{"formula": "(100)-oriented β-ZrF4 surface", "case": "reaction Zr(CO)2* + 4 F* → Zr vacancy + ZrF4(CO)2(g) at a top Zr atom (originally bonded to 6 F), 1.54 nm² cell", "xc": "RPBE//r²SCAN+rVV10", "remark": "not checked against measurements", "desorption energy of the etching product [eV]": 0.01}
{"formula": "fluorinated m-ZrO2(-111) with 18.0 F/nm²", "case": "reaction Zr(hfac)4* → Zr vacancy + Zr(hfac)4(g) at a top Zr atom (originally bonded to already come out onto the surface, 6.4 Å from its site, and has 6 F), in a rebuilt form of the surface, 1.33 nm² cell", "xc": "r²SCAN+rVV10", "remark": "not checked against measurements; crowded by its periodic images; the surface has many rebuilt forms, and lower ones may exist; the surface is metastable, as it has a lower form", "desorption energy of the etching product [eV]": 2.52}
{"formula": "AlOF in the amorphous phase", "case": "reaction Al* + 3 F* → Al vacancy + AlF3(g) at a top Al atom (originally bonded to 4 F and 2 O), in a rebuilt form of the surface, 1.39 nm² cell", "xc": "rev-vdW-DF2//r²SCAN+rVV10", "remark": "not checked against measurements; one site of one small amorphous model", "desorption energy of the etching product [eV]": 4.67}
{"formula": "SnF4 (001)", "case": "reaction Sn(py)2* + 4 F* → Sn vacancy + SnF4(py)2(g) (py = pyridine) at a top Sn atom (originally bonded to 6 F), 1.65 nm² cell", "xc": "rev-vdW-DF2//r²SCAN+rVV10", "remark": "not checked against measurements; a state may be metastable", "desorption energy of the etching product [eV]": 3.50}
{"formula": "bare bixbyite In2O3(111)", "case": "reaction InCl3(NH3)2* + 3 H* (on O) → In vacancy holding 3 H + InCl3(NH3)2(g) at a top In atom (originally bonded to 5 O), 1.78 nm² cell", "xc": "HSE06-D3(BJ)//r²SCAN+rVV10", "remark": "not checked against measurements", "desorption energy of the etching product [eV]": 3.35}
{"formula": "clean (10-10) facet of wurtzite-structure ZnO", "case": "reaction Zn(Me2amd)2* + 2 H* (on O) → Zn vacancy holding 2 H + Zn(Me2amd)2(g) (Me2amd = N,N'-dimethylacetamidinate) at a top Zn atom (originally bonded to 3 O), 1.34 nm² cell", "xc": "rev-vdW-DF2//r²SCAN+rVV10", "remark": "not checked against measurements; a state may be metastable; crowded by its periodic images", "desorption energy of the etching product [eV]": 3.62}
{"formula": "clean amorphous Al2O3 surface", "case": "reaction AlCl3(CO)2* + 3 H* (on O) → Al vacancy holding 3 H + AlCl3(CO)2(g) at a top Al atom (originally bonded to 3 O), 1.11 nm² cell", "xc": "ωB97M-V//r²SCAN+rVV10", "remark": "not checked against measurements; a state may be metastable; one patch of a glass that a learned potential made", "desorption energy of the etching product [eV]": 2.27}
{"formula": "5-coordinated surface site of ScF3 (100)", "case": "reaction Sc(NMe2)* + 2 F* → Sc vacancy + ScF2(NMe2)(g) at a top Sc atom (originally bonded to 5 F), 1.62 nm² cell", "xc": "HSE06-D3(BJ)//r²SCAN+rVV10", "remark": "not checked against measurements; a state may be metastable; the vacancy's form may be peculiar to r2SCAN+rVV10", "desorption energy of the etching product [eV]": 5.84}